Calculated properties

* zinc-blende carborundum, calcium-for-silicon substitution: DD-RSH-CAM (remark: a charge may not be stable) (2-/1-) charge transition level above the VBM 1.93 eV, (2-/1-) charge transition level below the CBM 0.51 eV